Calculated properties

Ca2NiPt4Sb3 (P-4m2) was studied in DFT (r2SCAN), where its electron occupation of the 5p subshell per antimony atom equals 3.7 and its occupied Sb 5p band centre relative to EF equals -4.16 eV. ZnS2O7 (P-1) was studied in DFT (r2SCAN), where its electron occupation of the 3d subshell per zinc atom equals 10, its occupied Zn 3d band centre relative to the VBM equals -3.59 eV, its electron occupation of the 3p subshell per sulfur atom equals 1.3, its occupied S 3p band centre relative to the VBM equals -6.46 eV, its electron occupation of the 2p subshell per oxygen atom equals 4.9 and its occupied O 2p band centre relative to the VBM equals -3.10 eV. CeAgSi2 (Cmcm) was studied in DFT (r2SCAN), where its electron occupation of the 3p subshell per silicon atom equals 2.9 and its occupied Si 3p band centre relative to EF equals -3.58 eV. Within r2SCAN+rVV10, IrO2H5Cl6 (C2/c) is found to have an electron occupation of the 5d subshell per iridium atom of 6.9, an occupied Ir 5d band centre relative to the VBM of -3.84 eV, an electron occupation of the 2p subshell per oxygen atom of 5.0, an occupied O 2p band centre relative to the VBM of -5.66 eV, an electron occupation of the 1s subshell per hydrogen atom of 0.4 and an occupied H 1s band centre relative to the VBM of -8.48 eV. Y2Cu3Ga (Imm2) was studied in DFT (r2SCAN), where its electron occupation of the 4p subshell per gallium atom equals 2.7 and its occupied Ga 4p band centre relative to EF equals -2.29 eV. Within r2SCAN+U, Ag2NiRhF8 (P2/m) is found to have an electron occupation of the 2p subshell per fluorine atom of 5.6 and an occupied F 2p band centre relative to EF of -4.57 eV. Within DFT (r2SCAN), YZr5Ru6 (Cmmm) is found to have an electron occupation of the 4d subshell per yttrium atom of 2.2, an occupied Y 4d band centre relative to EF of -2.55 eV, an electron occupation of the 4d subshell per zirconium atom of 2.9, an occupied Zr 4d band centre relative to EF of -2.72 eV, an electron occupation of the 4d subshell per ruthenium atom of 7.4 and an occupied Ru 4d band centre relative to EF of -2.48 eV. TlGe3Br7 (C2/m) was studied in r2SCAN+rVV10, where its electron occupation of the 4p subshell per bromine atom equals 5.3 and its occupied Br 4p band centre relative to the VBM equals -2.38 eV. Within DFT (r2SCAN), Na4Si2S5 (P-1) is found to have an electron occupation of the 3p subshell per silicon atom of 2.3, an electron occupation of the 3p subshell per sulfur atom of 4.9 and an occupied S 3p band centre relative to the VBM of -2.00 eV. Within DFT (r2SCAN), La4Ag3Au2 (P-3m1) is found to have an electron occupation of the 5d subshell per gold atom of 9.5 and an occupied Au 5d band centre relative to EF of -5.09 eV. Ba(OH)Br (Pnma) was studied in DFT (r2SCAN), where its electron occupation of the 5p subshell per barium atom equals 5.9, its occupied Ba 5p band centre relative to the VBM equals -10.33 eV, its electron occupation of the 2p subshell per oxygen atom equals 5.3, its occupied O 2p band centre relative to the VBM equals -1.58 eV, its electron occupation of the 1s subshell per hydrogen atom equals 0.3 and its occupied H 1s band centre relative to the VBM equals -4.32 eV. Pd2ZrSi (Cmcm) was studied in DFT (r2SCAN), where its electron occupation of the 4d subshell per palladium atom equals 9.2, its occupied Pd 4d band centre relative to EF equals -3.99 eV, its electron occupation of the 4d subshell per zirconium atom equals 2.9, its occupied Zr 4d band centre relative to EF equals -2.57 eV, its electron occupation of the 3p subshell per silicon atom equals 3.0 and its occupied Si 3p band centre relative to EF equals -4.00 eV. Within r2SCAN+rVV10, Pb2CdO2F2 (C2/m) is found to have an electron occupation of the 2p subshell per oxygen atom of 5.0, an occupied O 2p band centre relative to the VBM of -2.24 eV, an electron occupation of the 2p subshell per fluorine atom of 5.7 and an occupied F 2p band centre relative to the VBM of -3.65 eV. Ti6RhGe2 (P-62m) was studied in DFT (r2SCAN), where its electron occupation of the 3d subshell per titanium atom equals 2.9, its occupied Ti 3d band centre relative to EF equals -1.45 eV, its electron occupation of the 4d subshell per rhodium atom equals 8.2, its occupied Rh 4d band centre relative to EF equals -3.51 eV, its electron occupation of the 4s subshell per germanium atom equals 1.4 and its occupied Ge 4s band centre relative to EF equals -9.02 eV. BaZnSb2 (I4/mmm) was studied in r2SCAN+rVV10, where its electron occupation of the 5p subshell per barium atom equals 6.0, its occupied Ba 5p band centre relative to EF equals -13.69 eV, its electron occupation of the 3d subshell per zinc atom equals 10, its occupied Zn 3d band centre relative to EF equals -7.74 eV, its electron occupation of the 5s subshell per antimony atom equals 1.8 and its occupied Sb 5s band centre relative to EF equals -9.09 eV. Within DFT (r2SCAN), MgTi2CrIr2Al2 (P-4m2) is found to have an electron occupation of the 3d subshell per titanium atom of 3.0, an occupied Ti 3d band centre relative to EF of -2.57 eV, an electron occupation of the 3d subshell per chromium atom of 5.2, an occupied Cr 3d band centre relative to EF of -2.23 eV, an electron occupation of the 5d subshell per iridium atom of 8.1 and an occupied Ir 5d band centre relative to EF of -3.78 eV. Pd9ZnIn2 (P4/mmm) was studied in DFT (r2SCAN), where its electron occupation of the 5p subshell per indium atom equals 1.9 and its occupied In 5p band centre relative to EF equals -3.62 eV. Pd4SnB (Cmc21) was studied in DFT (r2SCAN), where its electron occupation of the 2p subshell per boron atom equals 2.3 and its occupied B 2p band centre relative to EF equals -5.01 eV. Sc5Co4Ir (P4/mmm) was studied in DFT (r2SCAN), where its electron occupation of the 3d subshell per scandium atom equals 2.0, its occupied Sc 3d band centre relative to EF equals -2.01 eV, its electron occupation of the 3d subshell per cobalt atom equals 7.9, its occupied Co 3d band centre relative to EF equals -1.84 eV, its electron occupation of the 5d subshell per iridium atom equals 8.1 and its occupied Ir 5d band centre relative to EF equals -2.98 eV. Within DFT (r2SCAN), TiMnSb (Pnma) is found to have an electron occupation of the 5p subshell per antimony atom of 4.0 and an occupied Sb 5p band centre relative to EF of -4.16 eV. La3Ni2Ag2Si4 (Immm) was studied in DFT (r2SCAN), where its electron occupation of the 4d subshell per silver atom equals 9.7, its occupied Ag 4d band centre relative to EF equals -5.61 eV, its electron occupation of the 3p subshell per silicon atom equals 3.1 and its occupied Si 3p band centre relative to EF equals -2.77 eV. Na3LaMn3O3(AsO4)3 (P63/m) was studied in r2SCAN+U, where its electron occupation of the 4s subshell per arsenic atom equals 0.5, its occupied As 4s band centre relative to the VBM equals -9.59 eV, its electron occupation of the 4p subshell per arsenic atom equals 1.2, its occupied As 4p band centre relative to the VBM equals -5.94 eV, its electron occupation of the 2p subshell per oxygen atom equals 5.0 and its occupied O 2p band centre relative to the VBM equals -3.56 eV. Within r2SCAN+rVV10, Cs2Hg2SnI4 (I4/mmm) is found to have an electron occupation of the 5p subshell per cesium atom of 6.0, an occupied Cs 5p band centre relative to EF of -8.86 eV, an electron occupation of the 5d subshell per mercury atom of 10, an occupied Hg 5d band centre relative to EF of -6.56 eV, an electron occupation of the 5s subshell per tin atom of 1.9 and an occupied Sn 5s band centre relative to EF of -6.41 eV. Within r2SCAN+U+rVV10, KVSbI6 (P312) is found to have an electron occupation of the 5p subshell per antimony atom of 2.4, an electron occupation of the 5p subshell per iodine atom of 5.4 and an occupied I 5p band centre relative to the VBM of -2.14 eV. Within DFT (r2SCAN), Y3Pt7Au2 (R-3m) is found to have an electron occupation of the 4d subshell per yttrium atom of 2.0, an occupied Y 4d band centre relative to EF of -3.19 eV, an electron occupation of the 5d subshell per platinum atom of 9.0, an occupied Pt 5d band centre relative to EF of -3.46 eV, an electron occupation of the 5d subshell per gold atom of 9.6 and an occupied Au 5d band centre relative to EF of -4.88 eV. CrRh4Ga3 (R-3m) was studied in DFT (r2SCAN), where its electron occupation of the 3d subshell per chromium atom equals 4.8, its occupied Cr 3d band centre relative to EF equals -2.11 eV, its electron occupation of the 4d subshell per rhodium atom equals 8.4, its occupied Rh 4d band centre relative to EF equals -3.01 eV, its electron occupation of the 4s subshell per gallium atom equals 1.0 and its occupied Ga 4s band centre relative to EF equals -7.84 eV. Within DFT (r2SCAN), SrCuAuGe2 (I-4m2) is found to have an electron occupation of the 3d subshell per copper atom of 9.8, an occupied Cu 3d band centre relative to EF of -2.98 eV, an electron occupation of the 5d subshell per gold atom of 9.6, an occupied Au 5d band centre relative to EF of -5.22 eV, an electron occupation of the 4s subshell per germanium atom of 1.6 and an occupied Ge 4s band centre relative to EF of -8.73 eV. SrCrSn2F8 (Pmmm) was studied in r2SCAN+U, where its electron occupation of the 3d subshell per chromium atom equals 4.3, its occupied Cr 3d band centre relative to the VBM equals -1.15 eV, its electron occupation of the 5s subshell per tin atom equals 1.9, its occupied Sn 5s band centre relative to the VBM equals -4.44 eV, its electron occupation of the 5p subshell per tin atom equals 0.7 and its occupied Sn 5p band centre relative to the VBM equals -5.73 eV. Within DFT (r2SCAN), Cs4Pb3F10 (I4/mmm) is found to have an electron occupation of the 2p subshell per fluorine atom of 5.7 and an occupied F 2p band centre relative to the VBM of -3.77 eV. Within DFT (r2SCAN), AgPdRhO4 (Imma) is found to have an electron occupation of the 4d subshell per silver atom of 9.8, an occupied Ag 4d band centre relative to the VBM of -2.48 eV, an electron occupation of the 4d subshell per palladium atom of 8.0, an occupied Pd 4d band centre relative to the VBM of -4.23 eV, an electron occupation of the 4d subshell per rhodium atom of 7.2 and an occupied Rh 4d band centre relative to the VBM of -2.44 eV. Within r2SCAN+rVV10, Fr2UO2S2 (C2/m) is found to have an electron occupation of the 3p subshell per sulfur atom of 4.7 and an occupied S 3p band centre relative to the VBM of -0.88 eV. Within DFT (r2SCAN), YNb2Ga4 (I4/mmm) is found to have an electron occupation of the 4p subshell per gallium atom of 2.2 and an occupied Ga 4p band centre relative to EF of -2.98 eV.